Computed values

At the LDA level, the (11-20) surface of In2Ga2BAs5 (R3m) (8.0 Å film) (remark: doubtful: it includes the strain energy of another functional's geometry) shows a surface energy σ of 0.50 J/m2.
According to r2SCAN+SOC, the (11-20) surface of SrZnGa (P63/mmc) (9.1 Å film) (remark: doubtful: it includes the strain energy of another functional's geometry) has a surface energy σ of 0.94 J/m2.
According to r²SCAN, a (110) slab of Ca$_{4}$Al$_{2}$N (I4$_{1}$/amd) (film thickness 6.8 Å) has a surface energy σ of 0.97 J/m2.
According to PBEsol, a (100) slab of RbKMgH$_{4}$ (I4mm) (film thickness 4.1 Å) has a surface energy σ of 0.32 J/m2.
According to r²SCAN, the (110) surface of Heusler ScPd2Sn (Fm-3m) (6.9 Å film) has a surface energy σ of 1.20 J/m2.
At the PET-OMat-S (machine-learned potential) level, a (10-11) slab of Pd$_{2}$AuSn$_{4}$ (R-3m) (film thickness 3.7 Å) shows a surface energy σ of 0.54 J/m2.
According to HSE06, a (100) slab of Pt$_{4}$Cu$_{3}$Sn (I4/mmm) (film thickness 10.0 Å) (remark: doubtful: it includes the strain energy of another functional's geometry) has a surface energy σ of 1.68 J/m2.
At the r²SCAN level, a (100) slab of BeZnSn$_{2}$As$_{4}$ (I-4) (film thickness 8.6 Å) shows a surface energy σ of 0.90 J/m2.
According to r²SCAN, the (110) surface of Ta3V2C5 (I4/mmm) (8.7 Å film) has a surface energy σ of 1.50 J/m2.
At the r²SCAN level, a (100) slab of MoAl (P4/nmm) (film thickness 6.4 Å) shows a surface energy σ of 2.72 J/m2.
According to r²SCAN, a (100) slab of VPd (Pnma) (film thickness 4.6 Å) has a surface energy σ of 1.73 J/m2.
At the PET-OMAD-S (machine-learned potential) level, a (11-20) slab of YScPd$_{4}$Sn$_{2}$ (R-3m) (film thickness 9.3 Å) shows a surface energy σ of 1.08 J/m2.
According to HISS+SOC, a (11-20) slab of BaCu$_{2}$In (R-3m) (film thickness 9.0 Å) (remark: doubtful: it includes the strain energy of another functional's geometry) has a surface energy σ of 0.78 J/m2.
At the HSE06 level, a (110) slab of MoCo$_{3}$Al$_{2}$ (P4/mmm) (film thickness 7.7 Å) (remark: doubtful: it includes the strain energy of another functional's geometry) shows a surface energy σ of 2.81 J/m2.
According to SevenNet-l3i5 (machine-learned potential), a (11-20) slab of BaScIrO$_{6}$ (P312) (film thickness 8.0 Å) has a surface energy σ of 0.65 J/m2.
According to r²SCAN, a (001) slab of RuAsTe (P2$_{1}$/c) (film thickness 8.8 Å) has a surface energy σ of 1.10 J/m2.
At the PET-OMAD-S (machine-learned potential) level, a (110) slab of Nb$_{4}$RhPt$_{3}$ (P4/mmm) (film thickness 7.9 Å) shows a surface energy σ of 2.53 J/m2.
At the HSE06 level, a (100) slab of BaAg$_{4}$Sb$_{2}$ (P4$_{2}$/mnm) (film thickness 12.7 Å) (remark: doubtful: it includes the strain energy of another functional's geometry) shows a surface energy σ of 0.55 J/m2.
According to r²SCAN, a (110) slab of V$_{2}$Pt$_{3}$ (I4/mmm) (film thickness 5.7 Å) has a surface energy σ of 2.64 J/m2.
At the r2SCAN+rVV10+SOC level, a (001) slab of InSn$_{2}$ (I4/mmm) (film thickness 22.1 Å) shows a surface energy σ of 0.51 J/m2.
At the GAM level, the (11-20) surface of InGaF6 (R-3) (12.9 Å film) (remark: doubtful: it includes the strain energy of another functional's geometry) shows a surface energy σ of 0.71 J/m2.
According to PBEsol, a (11-20) slab of BaPtGa$_{2}$ (R-3m) (film thickness 6.4 Å) has a surface energy σ of 0.92 J/m2.
At the r2SCAN+D3(BJ) level, a (110) slab of ScAg$_{2}$Zn (P4mm) (film thickness 9.4 Å) shows a surface energy σ of 1.34 J/m2.
According to PBEsol, the (11-20) surface of La2PTe (R3m) (8.5 Å film) has a surface energy σ of 1.02 J/m2.
According to optPBE-vdW, the (100) surface of ScRuNiSi2 (I-4m2) (5.8 Å film) (remark: doubtful: it includes the strain energy of another functional's geometry) has a surface energy σ of 2.11 J/m2.
According to r²SCAN, the (110) surface of SrPtO3 (Cmcm) (6.1 Å film) has a surface energy σ of 1.46 J/m2.
According to r²SCAN, a (100) slab of Mg$_{3}$ZnO$_{4}$ (Imm2) (film thickness 8.7 Å) has a surface energy σ of 1.31 J/m2.
At the r²SCAN level, a (110) slab of Nb$_{2}$WMo$_{8}$ (C2/m) (film thickness 9.3 Å) shows a surface energy σ of 3.44 J/m2.
According to r²SCAN, the (110) surface of Nb5V (C2/m) (6.1 Å film) has a surface energy σ of 2.53 J/m2.
At the r2SCAN+D4 level, a (11-20) slab of CuInS$_{2}$ (R3m) (film thickness 9.7 Å) shows a surface energy σ of 0.55 J/m2.
According to r2SCAN+rVV10, a (001) slab of pseudo-scheelite CsO$_{4}$I (film thickness 21.6 Å) has a surface energy σ of 0.20 J/m2.
According to EAM (force field), a (100) slab of FePtNi (C2) (film thickness 8.5 Å) has a surface energy σ of 2.28 J/m2.